First-principles data

Within r2SCAN with HSE06 band edges, the YSi/AlGaAs2(001) interface (remark: this method failed a lab check: a barrier's change between two contacts on one III–V crystal; this method failed a lab check: a barrier's change between two nitrides or other such compounds on Si or Ge) is found to have an n-type barrier height of 0.55 eV and a p-type barrier height of 1.19 eV. Within r2SCAN+rVV10 shifted to the HSE06 gap, C4H6NiS6 in P21/c is found to have an α_dir(589 nm) of 5.8 per μm. Ba5Si2Bi in I4/mcm was studied in r²SCAN, where its magnetization M equals 0.00 Bohr magnetons per atom. Within r²SCAN, Ba5GaSi2 in I4/mcm is found to have a universal anisotropy index A^U of 0.43. The 197Au Mössbauer spectrum of Ca2Pt4AuGe3 (calcium platinum gold germanide) in P-4m2 was studied in r²SCAN, where its electric quadrupole splitting at the gold nucleus equals -0.43 mm/s, its Vzz(Au) equals -4.09 ×10²¹ V/m² and its Au-site field-gradient asymmetry parameter equals 0.00. the Y-Ni-Zn compound Y12Ni6Zn in Im-3 was studied in r²SCAN, where its ⟨μ_spin(Y)⟩ including induced moments equals 0.12 μ_B and its ⟨μ_spin(Ni)⟩ including induced moments equals 0.09 μ_B. A Sb-on-Nb antisite defect (Sb_Nb) in NbBaSbO6 in P-31c (growth conditions most conducive to defect formation) was studied in r2SCAN with HSE06 band edges (remark: Its formation energy is below zero at every Fermi level, so either the crystal takes up this defect in bulk, or a competing phase that would limit it isn't listed), where its defect formation energy at the valence band maximum (q = 0) equals -0.49 eV. CuBe2GaS4 (copper beryllium gallium sulfide) in I-42m was studied in r²SCAN, where its polaron effective mass m*p (electron) equals 0.68 mₑ and its polaron-renormalised hole mass equals 1.1 mₑ.